Relaxed structures from a DFT study of Zn2SnO4 (P4122) with Cl on 6.25% of the O sites (3.1×10²¹ cm⁻³); periodic array of neutral dopants, site beside 3 Zn and 1 Sn, at the undoped r2SCAN lattice

They can include metastable forms, forms that only their symmetry keeps from distorting, and reference structures, such as a clean host or a free molecule. Many lattices were held, and may come from another functional.

A doped cell (1 Cl, 15 O, 4 Sn and 8 Zn atoms), relaxed in r2SCAN on the undoped crystal's lattice:
28
Lattice="6.133 0 0 0 6.133 0 0 0 8.6148" pbc="T T T"
Sn 3.113 1.411 0.027
O 4.626 0.048 0.097
O 4.591 2.92 0.07
Zn 0.091 1.333 0.21
Zn 1.538 4.555 1.083
O 3.214 1.591 2.1
Sn 4.714 3.103 2.121
O 6.063 1.571 2.176
O 3.188 4.558 2.172
O 6.098 4.585 2.246
Zn 4.743 6.12 2.15
Zn 1.547 1.566 3.241
O 4.523 3.241 4.18
Sn 3.023 4.686 4.224
O 4.525 6.035 4.173
Zn 6.115 4.773 4.34
O 1.581 3.194 4.428
O 1.571 6.089 4.388
Zn 3.987 1.556 4.951
Cl 5.855 1.476 6.368
O 0.11 4.6 6.408
O 3.039 4.585 6.358
O 2.826 1.554 6.539
Sn 1.538 3.178 6.521
Zn 1.56 6.059 6.5
Zn 4.655 4.582 7.565
O 1.59 0.033 8.553
O 1.549 2.884 8.56
